{"formula": "RuCl2(CO)3* + Si* → RuCl(CO)3* + SiCl* on Ru(0001) predosed to 12.6 Si per nm²", "case": "1.59 nm² of surface per periodic cell", "xc": "r2SCAN+rVV10//rev-vdW-DF2", "remark": "the same calculation in rev-vdW-DF2 missed its lab check on clean surfaces' barriers; the layer has a lower arrangement that the search missed; the barrier may be far too high, as the path may not begin at the reactant's lowest pose; the search may have missed a lower arrangement of the layer; the clean surface's cell may differ in width; the clean surface's value is doubtful", "ETS(covered) − ETS(clean), both relative to the gas phase [eV]": 2.69}
{"formula": "(CH3)2NNH2* → CH3N(CH2)NH2* + H* on Mo(110), 1.1 C6H5CH3 per nm² precoverage", "case": "1.75 nm² of surface per periodic cell", "xc": "r2SCAN+rVV10//rev-vdW-DF2", "remark": "the same calculation in rev-vdW-DF2 missed its lab check on clean surfaces' barriers; the clean surface's cell may differ in width", "ETS(covered) − ETS(clean), both relative to the gas phase [eV]": 0.23}
{"formula": "reaction Rh(CH2CHCHCH2)(Cp)* + O* → Rh(CH2CHCCH2)(Cp)* + OH* on Rh(111) precovered with 10.2 O per nm²", "case": "1.57 nm² of surface per periodic cell", "xc": "r2SCAN+rVV10//rev-vdW-DF2", "remark": "the same calculation in rev-vdW-DF2 missed its lab check on clean surfaces' barriers; the barrier may be too high, as the path starts above the reactants' lowest state; the clean surface was searched harder than the layer; the slab's lower magnetic state isn't used; the clean surface's cell may differ in width; it binds differently on the clean surface", "ETS(covered) − ETS(clean), both relative to the gas phase [eV]": 2.45}
{"formula": "reaction Ir(MeCp)(chd)* → Ir(cyclo[CH2CHCHCHCHCH])(MeCp)* + H* on Ir(211) precovered with 7.7 CO per nm²", "case": "1.82 nm² cell, chd: 1,3-cyclohexadiene", "xc": "rev-vdW-DF2", "remark": "this method missed its lab check on clean surfaces' barriers; the clean surface's value is doubtful; it binds differently on the clean surface", "ETS(covered) − ETS(clean), both relative to the gas phase [eV]": 2.23}